bare Cu(111) surface, reaction Hf(NEtMe)4 → C12H31HfN4* + H* (by C-H scission; Hf(NEtMe)4 = tetrakis(ethylmethylamido)hafnium) at a full inhibitor layer of butanethiol (bound by BuSH → C4H9S* + ½ H2; 6.1 per nm²), 1.48 nm² cell, gas at 10 Pa
functional: transition-state theory on r2SCAN+rVV10
remark: not checked against measurements; a surface atom is drawn up, over an unknown barrier; from a constrained structure, not a true saddle; with estimated vibrations
Arrhenius activation energy of the reaction from the adsorbed state (250 °C): 3.29 eV
log10 of the prefactor of the reaction from the adsorbed state in s⁻¹ (250 °C): 12.4
log10 of the rate constant of the reaction from the adsorbed state in s⁻¹ (250 °C): -19.2
log10 of the reaction probability per collision (250 °C): -35.2

bare W(110) surface, reaction Hf(NMe2)4 → C8H23HfN4* + H* (by C-H scission; Hf(NMe2)4 = tetrakis(dimethylamido)hafnium) at a full inhibitor layer of trimethoxy(propyl)silane (bound by Si(nPr)(OMe)3 → SiC5H13O2* + CH2O* + ½ H2; 2.0 per nm²), less one molecule per cell,, 1.48 nm² cell, gas at 10 Pa
functional: transition-state theory on r2SCAN+rVV10
remark: not checked against measurements; the reference layer relaxed to a lower form; with estimated vibrations
Arrhenius activation energy of the reaction from the adsorbed state (250 °C): 0.38 eV
log10 of the prefactor of the reaction from the adsorbed state in s⁻¹ (250 °C): 13.1
log10 of the rate constant of the reaction from the adsorbed state in s⁻¹ (250 °C): 9.4
log10 of the reverse rate constant in s⁻¹ (250 °C): -1.7
log10 of the reaction probability per collision (250 °C): 0.0

amorphous SiO2 with 4.1 OH per nm², reaction O-H* + RuCp2 → O-Ru(C5H5)* + CpH (RuCp2 = bis(cyclopentadienyl)ruthenium) at a full inhibitor layer of (dimethylamino)trimethylsilane (bound by SiMe3(NMe2) + H* → SiC3H9* + C2H7N; 2.8 per nm²), less one molecule per cell,, 1.45 nm² cell, gas at 10 Pa
functional: transition-state theory on ωB97M-V//r2SCAN+rVV10
remark: not checked against measurements; one patch of a glass that a learned potential made; the slab has a lower form; with estimated vibrations
Arrhenius activation energy of the reaction from the adsorbed state (250 °C): 2.43 eV
log10 of the rate constant of the reaction from the adsorbed state in s⁻¹ (250 °C): -11.8
log10 of the reverse rate constant in s⁻¹ (250 °C): 2.6
Arrhenius activation energy of desorption of the gaseous product (250 °C): 1.28 eV
log10 of the rate constant of desorption of the gaseous product in s⁻¹ (250 °C): 5.7
log10 of the reaction probability per collision (250 °C): -21.7

bare Ru(0001), reaction Ru(EtCp)2 → C14H17Ru* + H* (by C-H scission; Ru(EtCp)2 = bis(ethylcyclopentadienyl)ruthenium) at a full inhibitor layer of trimethoxy(propyl)silane (bound by Si(nPr)(OMe)3 → SiC6H15O3* + ½ H2; 1.9 per nm²), 1.57 nm² cell, gas at 10 Pa
functional: transition-state theory on optB88-vdW//r2SCAN+rVV10
remark: not checked against measurements; an unconfirmed saddle; with estimated vibrations
Arrhenius activation energy of the reaction from the adsorbed state (250 °C): 1.97 eV
log10 of the rate constant of the reaction from the adsorbed state in s⁻¹ (250 °C): -6.2
log10 of the reverse rate constant in s⁻¹ (250 °C): 1.9
log10 of the reaction probability per collision (250 °C): -15.1

bare Mo(110), reaction C6H6 → C6H5* + H* (by C-H scission), 1.12 nm² cell, gas at 10 Pa
functional: transition-state theory on r2SCAN+rVV10
remark: this method missed its lab check on sticking probabilities
Arrhenius activation energy of the reaction from the adsorbed state (250 °C): 0.80 eV
log10 of the prefactor of the reaction from the adsorbed state in s⁻¹ (250 °C): 13.4
log10 of the rate constant of the reaction from the adsorbed state in s⁻¹ (250 °C): 5.7
log10 of the reverse rate constant in s⁻¹ (250 °C): 4.7
log10 of the reaction probability per collision (250 °C): 0.0

OH- and NH-terminated β-Si3N4(0001) (6.0 OH/nm², 6.0 NH/nm²), reaction O-H* + MoF6 → O-MoF5* + HF, 1.50 nm² cell, gas at 10 Pa
functional: transition-state theory on HSE06-D3(BJ)//r2SCAN+rVV10
remark: r2SCAN+rVV10 missed its lab check on sticking probabilities; includes a surface proton's move; the slab has a lower form
Arrhenius activation energy of the reaction from the adsorbed state (250 °C): 1.02 eV
log10 of the rate constant of the reaction from the adsorbed state in s⁻¹ (250 °C): 3.4

monoclinic ZrO2(-111), hydroxylated (4.5 bridging OH per nm²), reaction C4H10O3P* + H2 → BuPO3H2 + H* at a full inhibitor layer of butylphosphonic acid (bound by BuPO3H2 + OH* → PC4H10O3* + H2O; 4.5 per nm²), 1.33 nm² cell, gas at 10 Pa
functional: transition-state theory on rev-vdW-DF2//r2SCAN+rVV10
remark: r2SCAN+rVV10 missed its lab check on layers' densities and losses; an unconfirmed saddle; the reference surface relaxed to a lower form; the saddle may be that of another motion; with estimated vibrations
Arrhenius activation energy of the reaction from the adsorbed state (250 °C): 2.64 eV
log10 of the rate constant of the reaction from the adsorbed state in s⁻¹ (250 °C): -14.8
log10 of the reaction probability per collision (250 °C): -28.1

amorphous TiO2 with 4.1×10¹⁴ OH/cm², reaction O-H* + Ru(EtCp)2 → O-Ru(EtCp)* + EtCpH (Ru(EtCp)2 = bis(ethylcyclopentadienyl)ruthenium) at a full inhibitor layer of pyridine (bound by pyridine + H* → C5H6N*; 1.4 per nm²), 1.46 nm² cell, gas at 10 Pa
functional: transition-state theory on r2SCAN+rVV10
remark: not checked against measurements; one patch of a glass that a learned potential made; the reference layer relaxed to a lower form; with estimated vibrations
Arrhenius activation energy of the reaction from the adsorbed state (250 °C): 2.29 eV
log10 of the prefactor of the reaction from the adsorbed state in s⁻¹ (250 °C): 12.7
log10 of the rate constant of the reaction from the adsorbed state in s⁻¹ (250 °C): -9.3
log10 of the reverse rate constant in s⁻¹ (250 °C): 6.3
Arrhenius activation energy of desorption of the gaseous product (250 °C): 0.79 eV
log10 of the prefactor of desorption of the gaseous product in s⁻¹ (250 °C): 18.3

pristine (100) surface of TiN, reaction phenol → OPh* + H* (by O-H scission, with the H going to the surface's N), 1.16 nm² cell, gas at 10 Pa
functional: transition-state theory on r2SCAN+rVV10
remark: this method missed its lab check on sticking probabilities
Arrhenius activation energy of the reaction from the adsorbed state (250 °C): 0.02 eV
log10 of the prefactor of the reaction from the adsorbed state in s⁻¹ (250 °C): 12.6
log10 of the rate constant of the reaction from the adsorbed state in s⁻¹ (250 °C): 12.4
log10 of the reverse rate constant in s⁻¹ (250 °C): 9.5
log10 of the forward rate per site in s⁻¹, ignoring the reverse reaction (250 °C): 4.4

amorphous HfO2 with 6.7×10¹⁴ OH/cm², reaction [C5H7O2]* + Ru(tmm)(CO)3 → [C5H7O2]Ru(tmm)(CO)2* + CO (Ru(tmm)(CO)3 = tricarbonyl(trimethylenemethane)ruthenium) at a full inhibitor layer of acetylacetone (enol) (bound by Hacac + OH* → C5H7O2* + H2O; 3.3 per nm²), less one molecule per cell,, 1.19 nm² cell, gas at 10 Pa
functional: transition-state theory on rev-vdW-DF2//r2SCAN+rVV10
remark: not checked against measurements; an unconfirmed saddle; one patch of a glass that a learned potential made; with estimated vibrations
Arrhenius activation energy of the reaction from the adsorbed state (250 °C): 2.28 eV
log10 of the rate constant of the reaction from the adsorbed state in s⁻¹ (250 °C): -8.8
log10 of the reverse rate constant in s⁻¹ (250 °C): 4.9
log10 of the reaction probability per collision (250 °C): -23.4

2×1 reconstruction of the Si0.5Ge0.5 (100) surface terminated with one hydrogen per dimerized atom, reaction Ge-H* + Ge2H6 → Ge-GeH2(GeH3)* + H2, 1.22 nm² cell, gas at 10 Pa
functional: transition-state theory on ωB97M-V//r2SCAN+rVV10
remark: r2SCAN+rVV10 missed its lab check on sticking probabilities; a lower path may exist; one random arrangement of the alloy
Arrhenius activation energy of the reaction from the adsorbed state (250 °C): 2.28 eV
log10 of the rate constant of the reaction from the adsorbed state in s⁻¹ (250 °C): -9.6
log10 of the reverse rate constant in s⁻¹ (250 °C): -13.7
log10 of the reaction probability per collision (250 °C): -21.5

amorphous Al2O3 with 7.2×10¹⁴ OH/cm², reaction [C6H5N]H* + MoCp2H2 → [C6H5N]MoH(C5H5)2* + H2 (MoCp2H2 = bis(cyclopentadienyl)dihydridomolybdenum) at a full inhibitor layer of aniline (bound by aniline + OH* → C6H6N* + H2O; 4.5 per nm²), 1.11 nm² cell, gas at 10 Pa
functional: transition-state theory on optB88-vdW//r2SCAN+rVV10
remark: not checked against measurements; from a constrained structure, not a true saddle; one patch of a glass that a learned potential made; the slab has a lower form; with estimated vibrations
Arrhenius activation energy of the reaction from the adsorbed state (250 °C): 6.12 eV
log10 of the rate constant of the reaction from the adsorbed state in s⁻¹ (250 °C): -46.7
log10 of the reaction probability per collision (250 °C): -58.6

amorphous InGaZnO4 with 6.9 OH per nm², reaction O-H* + HfCl4 → O-HfCl3* + HCl at a full inhibitor layer of (dimethylamino)trimethylsilane (bound by SiMe3(NMe2) + H* → SiC3H9* + C2H7N; 3.4 per nm²), 1.16 nm² cell, gas at 10 Pa
functional: transition-state theory on ωB97M-V//r2SCAN+rVV10
remark: not checked against measurements; from a constrained structure, not a true saddle; one patch of a glass that a learned potential made; the slab has a lower form; the true top may be higher; with estimated vibrations
Arrhenius activation energy of the reaction from the adsorbed state (250 °C): 1.51 eV
log10 of the rate constant of the reaction from the adsorbed state in s⁻¹ (250 °C): -4.0
log10 of the reaction probability per collision (250 °C): -17.4

OH-covered Cu2O(100) (5.6 bridging OH per nm²), a model for native Cu oxide, reaction Mo(cht)(CO)3 → Mo(cht)(CO)2* + CO (Mo(cht)(CO)3 = tricarbonyl(cycloheptatriene)molybdenum), 1.43 nm² cell, gas at 10 Pa
functional: transition-state theory on optB88-vdW//r2SCAN+rVV10
remark: r2SCAN+rVV10 missed its lab check on sticking probabilities
Arrhenius activation energy of the reaction from the adsorbed state (250 °C): 1.43 eV
log10 of the rate constant of the reaction from the adsorbed state in s⁻¹ (250 °C): -1.6
log10 of the reverse rate constant in s⁻¹ (250 °C): 8.1
log10 of the reaction probability per collision (250 °C): -11.1

bare Ta(110) surface, reaction aniline → C6H6N* + H* (by C-H scission), 1.23 nm² cell, gas at 10 Pa
functional: transition-state theory on rev-vdW-DF2//r2SCAN+rVV10
remark: this method missed its lab check on sticking probabilities
Arrhenius activation energy of the reaction from the adsorbed state (250 °C): 0.38 eV
log10 of the rate constant of the reaction from the adsorbed state in s⁻¹ (250 °C): 9.1
log10 of the reverse rate constant in s⁻¹ (250 °C): 2.6
log10 of the reaction probability per collision (250 °C): 0.0

model native oxide of W: a-WO3, 4.1 OH nm⁻², reaction O-H* + HfCp2Cl2 → O-Hf(C5H5)2Cl* + HCl (HfCp2Cl2 = dichlorobis(cyclopentadienyl)hafnium), 1.46 nm² cell, gas at 10 Pa
functional: transition-state theory on optB88-vdW//r2SCAN+rVV10
remark: r2SCAN+rVV10 missed its lab check on sticking probabilities; a lower path may exist; a structure isn't fully relaxed; one patch of a glass that a learned potential made
Arrhenius activation energy of the reaction from the adsorbed state (250 °C): 0.52 eV
log10 of the rate constant of the reaction from the adsorbed state in s⁻¹ (250 °C): 6.7
log10 of the reverse rate constant in s⁻¹ (250 °C): 7.7
log10 of the reaction probability per collision (250 °C): -0.9

bare Co(0001) surface, reaction Ru(tmm)(CO)3 → C7H5O3Ru* + H* (by C-H scission; Ru(tmm)(CO)3 = tricarbonyl(trimethylenemethane)ruthenium) at a full inhibitor layer of bis(dimethylamino)dimethylsilane (bound by SiMe2(NMe2)2 → SiC6H17N2* + ½ H2; 0.7 per nm²), 1.47 nm² cell, gas at 10 Pa
functional: transition-state theory on optB88-vdW//r2SCAN+rVV10
remark: not checked against measurements; with estimated vibrations
Arrhenius activation energy of the reaction from the adsorbed state (250 °C): 0.47 eV
log10 of the rate constant of the reaction from the adsorbed state in s⁻¹ (250 °C): 8.3
log10 of the reverse rate constant in s⁻¹ (250 °C): 10.0
log10 of the reaction probability per collision (250 °C): 0.0

amorphous Ta2O5 with 4.7×10¹⁴ OH/cm², reaction O-[C3H9Si]* + MoO2Cl2 → O-MoOCl2(O[C3H9Si])* at a full inhibitor layer of (dimethylamino)trimethylsilane (bound by SiMe3(NMe2) + H* → SiC3H9* + C2H7N; 3.9 per nm²), 1.27 nm² cell, gas at 10 Pa
functional: transition-state theory on ωB97M-V//r2SCAN+rVV10
remark: not checked against measurements; one patch of a glass that a learned potential made; the slab has a lower form; with estimated vibrations
Arrhenius activation energy of the reaction from the adsorbed state (400 °C): 2.22 eV
log10 of the rate constant of the reaction from the adsorbed state in s⁻¹ (400 °C): -5.8
log10 of the reverse rate constant in s⁻¹ (400 °C): 1.5
log10 of the forward rate per site in s⁻¹, ignoring the reverse reaction (400 °C): -15.9